First-principles data

compound; system; theory; remark; log10 of the rate constant of the forward reaction in s⁻¹ at 200 °C; log10 of the rate constant of the forward reaction in s⁻¹ at 300 °C; log10 of the rate constant of the forward reaction in s⁻¹ at 400 °C
BH₃(ads) → BH₂(ads) + H(ads) on acetylacetonate-covered Rh(111) (1.3 ligands/nm²); 1.57 nm² cell, acac: acetylacetonate; harmonic transition-state theory on rev-vdW-DF2; this method missed its lab check on clean surfaces' barriers; 12.9; 13.1; 13.1